| formula | symmetry | case | functional | remark | result | observed |
|---|---|---|---|---|---|---|
| WIr2Ga | - | (110) film, about 10 Å thick, with Sn for the outermost Ga | hybrid DFT (HSE06) | - | work function 4.5 eV | - |
| Sc2SiS | - | (11-20) film, about 7 Å thick ({110} on the underlying cubic axes), with Ga for the outermost Sc | hybrid DFT (HSE06) | - | theoretical band gap 0.0 eV | - |
| GdPdSb | - | slab cut parallel to the (10-10) plane, ~8 Å thick, outermost Pd replaced by Au | hybrid DFT (HSE06) | - | net magnetic moment 2.5 μB/atom | - |
| FrZnI3 | Cmc21 | (010) surface, 14.7 Å film | hybrid DFT (HSE06) | - | surface energy 0.0 J/m2 | - |
| hexagonal ZrAuGa (11-20) | P-6m2 | t$_{film}$ = 6.5 Å | HISS | - | work function 4.6 eV | - |
| orthorhombic Ir$_6$Zn$_5$Ge | Cmmm | Ge$_{Zn}^{0}$ (site 3 of 3), 36 atoms per supercell | hybrid DFT (HSE06) | - | density of states within about 0.4 eV of the Fermi level 0.208 states/eV per atom | - |
| NiCuIn4 | P4/mmm | (101) surface, 10.7 Å film | PET-OMat-S (machine-learned potential) | - | surface energy 0.7 J/m2 | - |
| ZrRh5Si | P4/mmm | neutral Rh-on-Si antisite, 28-atom cell, from the pure elements | SCAN+rVV10 | doubtful: it includes the strain energy of another functional's geometry | formation energy 4.8 eV | - |
| monoclinic aluminium antimonide (010) | Cm | t$_{film}$ = 6.4 Å | DFT (r2SCAN) | - | theoretical band gap 0.0 eV | bulk AlSb (zincblende, F-43m): band gap 1.6 eV (0 K) |
| TiTaB3 | Cmcm | neutral Ta vacancy, 50-atom cell, from the pure elements | TM | doubtful: it includes the strain energy of another functional's geometry | formation energy 5.3 eV | - |
| monoclinic WMo$_3$Se$_4$Te$_4$ | Cm | - | PET-OMat-S+D3(BJ) (machine-learned potential) | - | lowest optical phonon at the zone centre (negative if imaginary) 64.82 cm⁻¹ | - |
| corundum-type gallium sesquioxide | - | Br$_{O}$, 1 of 24 replaced | hybrid DFT (HSE06) | - | theoretical widest gap near the Fermi level 3.598 eV; theoretical gap between filled and empty levels 0.000 eV | undoped Ga2O3 (α, corundum, R-3c): band gap 5.1 eV |
| cubic CaScZn$_4$ | F-43m | - | DFT (r2SCAN) | - | density of states within about 0.4 eV of the Fermi level 0.482 states/eV per atom | - |
| monoclinic NiV$_2$Se$_6$ | C2/m | two-dimensional (2D) nanosheet, 2-layer-thick film | SG4 | - | density of states within about 0.2 eV of the Fermi level 0.330 states/eV per atom | - |
| orthorhombic BaPbHf$_2$O$_6$ | Imm2 | - | rev-vdW-DF2 | - | theoretical widest gap near the Fermi level 3.623 eV; theoretical gap between filled and empty levels 3.623 eV | - |
| orthorhombic MgY$_3$Ir$_3$Zn$_2$ (010) | Amm2 | t$_{film}$ = 18.3 Å | DFT (PBEsol) | - | work function 3.0 eV | - |
| triclinic ordered In$_{0.5}$Al$_{0.5}$Se (100) | P-1 | t$_{film}$ = 14.8 Å | HISS | - | theoretical band gap 1.6 eV | - |
| cubic Laves phase PuRh$_2$ | - | Ni$_{Rh}$, 1 of 16 replaced | DFT-LDA | - | substitution energy 0.1 eV | - |
| orthorhombic V$_3$Ir$_5$ | Amm2 | Pd$_{Ir}$ (site 2 of 3), 1 of 20 replaced | DFT (PBEsol) | - | density of states within about 0.4 eV of the Fermi level 0.836 states/eV per atom | - |
| SrNi3Ge2 | P63/mmc | (10-10) surface, 10.4 Å film | HISS | - | theoretical band gap 0.0 eV | - |
| hexagonal Ti$_2$Sn | P6$_3$/mmc | Sb$_{Sn}$, dopant: Sb, 25% | DFT-LDA | - | density of states within about 0.4 eV of the Fermi level 0.956 states/eV per atom | - |
| ZrCuGa | P-6m2 | - | DFT (PBEsol) | - | elastic constant C33 187.8 GPa; elastic constant C44 100.2 GPa; Poisson's ratio (Hill average) 0.248; longitudinal speed of sound in a polycrystal 5.623 km/s; transverse speed of sound in a polycrystal 3.256 km/s; elastic Debye temperature 425.7 K | - |
| monoclinic Zr$_6$C$_5$ | C2/m | Ge$_{C}$ (site 1 of 3), 1 of 15 replaced | r2SCAN+SOC | - | density of states within about 0.4 eV of the Fermi level 0.268 states/eV per atom | - |
| orthorhombic V$_2$WSi$_6$ | C222 | Vac$_{W}^{0}$, 36 atoms per supercell | DFT (r2SCAN) | - | mean outward shift of the defect site's first shell of neighbours -0.082 Å; largest shift of a host atom 0.150 Å | - |
| orthorhombic Mg$_7$ZnSeTe$_7$ | Pmm2 | - | DFT (r2SCAN) | - | bulk modulus 40 GPa | - |
| Co4Ni2Al9 | R3 | - | PET-OMat-S (machine-learned potential) | - | shear modulus (Hill average) 75.55 GPa; Young's modulus (Hill average) 190.8 GPa; highest zone-centre vibration of the computed cell 392.9 cm⁻¹; energy of mixing from Co2Al3 and Ni2Al3 in the P-3m1 structure -4.123 meV/atom; Poisson's ratio (Hill average) 0.263; longitudinal speed of sound in a polycrystal 6.986 km/s | - |
| orthorhombic Pd$_{13}$In$_3$ | Amm2 | Zn$_{In}$ (next to 1 In and 11 Pd), 1 of 6 replaced | BEEF-vdW | doubtful: it includes the strain energy of another functional's geometry | substitution energy 0.4 eV | - |
| hexagonal AlB$_2$N$_3$ | P6$_3$/mcm | two-dimensional (2D) nanosheet, 5-layer-thick film | hybrid DFT (HSE06) | - | theoretical band gap 4.5 eV | - |
| cubic Mg$_4$SiGeSe$_8$ | F-43m | - | DFT (PBEsol) | - | energy of mixing from Mg2SiSe4 and Mg2GeSe4 in the Fd-3m structure 0.769 meV/atom | - |
| tetragonal CaRh$_2$GaGe | I4mm | V$_{Ca}^{0}$, 25 atoms per supercell | DFT (PBEsol) | - | density of states within about 0.4 eV of the Fermi level 0.418 states/eV per atom | - |
| tetragonal ReRa₂AgS₄O₂ | I4/mmm | - | HSEsol | - | theoretical band gap 0.0 eV | - |
| rhombohedral YScN$_2$ | R-3m | - | DFT (r2SCAN) | - | lattice constant a 3.326 Å; lattice constant c 16.29 Å; density 5.168 g/cm³; mean distance to the nearest neighbour 2.330 Å; shortest distance between two atoms 2.307 Å | - |